compound & symmetry & system & functional & remark & result \\
\hline
cyclo[CCCHCHCHCH](ads) + O(ads) → cyclo[CCCCHCHCH](ads) + OH(ads) on Rh(100) & - & - & optB88-vdW//rev-vdW-DF2 & not checked against measurements & reaction energy E$_{rxn}$, non-interacting separate adsorbates 1.16 eV \\
ZrO$_2$:La (Pca2₁, 6.25% cation-site substitution, 1.56% of O sites vacant for charge balance) & - & (111) film at +2% biaxial strain, one quasi-random Zr30La2O63 cell, uniform polarization reversal through the tetragonal structure & LDA & not checked against measurements; the tetragonal structure is distorted & activation barrier for ferroelectric switching 30.6 meV per formula unit; reaction energy of polarization switching, E$_{final}$ − E$_{initial}$, without dopant rearrangement 29.2 meV per formula unit; ½ΔP on switching, c-axis component 42.7 μC cm⁻² \\
surface formed when 12.5 Cl atoms per nm² are added to clean Ge(100) with p(2×2) dimer buckling & - & recoil ejection of Cl from the surface, kick along the outward normal to the Cl atom, which has 1 Cl-Ge bond to the surface and is outermost, 1.28 nm² cell at 0 K, one trajectory after a recoil of 4.793 eV & r2SCAN molecular dynamics & - & pull-back force on Cl at 10.25 fs 2.05 eV/Å; pull-back force on Cl at 22.34 fs 2.12 eV/Å; pull-back force on Cl at 36.59 fs 1.73 eV/Å; pull-back force on Cl at 53.71 fs 1.04 eV/Å; pull-back force on Cl at 73.73 fs 0.58 eV/Å; pull-back force on Cl at 100.05 fs 0.21 eV/Å \\
one Ca atom on free-standing monolayer 1H-WS2 with O in place of one S of the upper face & - & at the transition state for passing through & r2SCAN+rVV10 & - & d$_{min}$(Ca–S) 2.44 Å; deformation energy, E$_{def}$, of the 2D sheet 8.20 eV \\
Mo & Im-3m & randomly placed I atoms on Mo sites, 3.0 per 100 lattice sites, atoms at rest, averaged over directions & r2SCAN + Kubo-Greenwood on PBEsol geometries & - & ρ$_0$ 27.9 μΩ cm; residual resistivity per unit defect concentration 9.3 μΩ cm per % of sites \\
wurtzite GaN & P63mc & S on N's site, charge +1 & HSE06 (partly with r2SCAN force constants) + T-matrix & not checked against measurements; the defect's scattering is probably a little low; a charged defect's resonance can depend on the cell's size & f$_{res}$,min from the phonon scattering phase shifts, sharp or broad resonance 4.0 THz \\
TaC & Fm-3m & Ca migration by the vacancy mechanism, on Ta's site, paired with a vacancy of Ta & RPBE on r2SCAN geometries & not checked against measurements; a saddle isn't fully relaxed; activation energies built on it missed their lab check & migration energy for three-dimensional diffusion 5.27 eV; peak energy of the highest impurity–vacancy exchange step, measured from the most strongly bound impurity–vacancy pair 4.05 eV \\
an extra In atom in amorphous WO3 & - & charge +3, mean over cells & r²SCAN & a learned potential made the glass & Bader charge on the indium (In) atom before migration 2.13 e; M$_{tot}$ (initial state of migration) 0.0 μB; distance from In to its nearest atom at the start of migration 2.06 Å; network deformation energy of the glass in the initial configuration of the diffusion hop 3.17 eV \\
α-cristobalite SiO$_2$(101) surface with 4.9 single silanol groups per nm² & - & band of the Si-O stretch of OH bonded to Hf and Si (one mode per cell) at the reacting site before the step O-HfCl(OH)2* + H2O → O-Hf(OH)3* + HCl (earlier: HfCl4 binds at O-H and loses Cl as HCl, then H2O replaces the grafted group's Cl with OH, releasing HCl (twice)), 1.6 nm² cell & r2SCAN+rVV10 & not checked against measurements & surface-normal component of the infrared intensity per cell 40 km/mol \\
cubic RuSi & Pm$\bar{3}$m & lanthanum at the silicon position (La$_\text{Si}$), rich limits set by the pure elements or spontaneous vacancies, ignoring other compounds & RPBE on r2SCAN geometries & not checked against measurements & La impurity formation energy in the Ru-rich limit, referenced to bulk La 2.54 eV; La impurity formation energy in the Si-rich limit, referenced to bulk La 3.01 eV \\
hexagonal SiC & P6$_3$mc & interstitial Na at the double Shockley stacking fault (6,2) on (0001), 4H polytype, Zhdanov numbers counted towards the Si face, charge +1 & r2SCAN (VASP) & not checked against measurements; the roomier sites of the hexagonal layers at the fault's edges weren't tried; uncertain by about 0.01 eV from the potential step across the fault & guest–fault segregation energy from the favourable side of the polar fault, lowest site near its centre, negative if bound 1.413 eV \\
aqueous cleavage of the Si-N bond of Si(OSiH3)2(NH2)-NHSiH3 (a cluster model of silicon oxynitride) by HO2⁻ (keeping its O-O bond) & - & 3 further explicit waters, etchant at 1 mol/L, associative path & PBE0-D3(BJ)/SMD//B3LYP-D4 & this method missed its lab check; the vibrations don't confirm a saddle & free energy of the Si–O bond-forming transition state TS1 relative to the isolated reactants at 25 °C 36.7 kJ/mol \\
α-Al$_2$O$_3$ & R$\bar{3}$c & vacancy-yttrium pair (V$_\text{O}$–Y$_\text{Al}$), net spin 0 μB at charge 0 and 1 μB at charge -1 & r²SCAN & such barriers missed their lab check, and real ones can be far lower & electron capture barrier E$_b$ (classical, CCD, initial charge state q = 0) 0.01 eV; Marcus barrier for conduction-band electron capture by the 0 charge state 0.01 eV \\
amorphous In-Ga-Zn-O (In:Ga:Zn = 2:1:1) & - & O atom (neighbours Ga at 1.91 Å (which has 4 O), Zn at 1.99 Å (4 O), Zn at 2.06 Å (4 O), In at 2.27 Å (5 O); 2.94 Å from the defect) at an O vacancy with one H 2.0 Å away (charge 0; as H on metal; the missing O was bonded to 2 In and 2 Zn; the metals nearest to the vacant site are In at 2.1 Å, In at 2.2 Å, Zn at 2.2 Å, Zn at 2.4 Å and Zn at 3.4 Å) & LAK on r2SCAN geometries & not checked against measurements; a learned potential made the glass; it may ionize in a larger cell; this form is never the stable one in HSE06 & isotropic component of the ¹⁷O hyperfine tensor -76.3 MHz; principal ¹⁷O hyperfine coupling constant of smallest magnitude -67.9 MHz; ¹⁷O hyperfine coupling A$_{yy}$ (intermediate-magnitude principal value) -68.2 MHz; largest-magnitude principal component of the oxygen-17 hyperfine interaction -92.8 MHz \\
α-AlF$_3$(01$\bar{1}$2), 5c site & - & ligand transfer F* + In(CH3)3 → CH3* + InF(CH3)2, which hands CH3 to a top Al atom (originally bonded to 5 F), 1.92 nm² cell & r2SCAN+rVV10 & - & d_C-Al (new bond, product) 1.96 Å \\
reconstructed amorphous InGaZnO$_4$ with OH, plus 6.9 HF per nm² & - & recoil ejection of GaF2 from the surface, kick along the outward normal to the group GaF2 as a whole, which has 2 Ga-O bonds to the surface and whose Ga lies 1.08 Å below the highest atom, 1.16 nm² cell at 0 K & r2SCAN molecular dynamics & not checked against measurements; a learned potential made the glass; the threshold for a recoil of one of its atoms alone could be quite different & recoil energy threshold 11.5 eV; recoil-threshold to frozen-atom-removal energy ratio 1.65 \\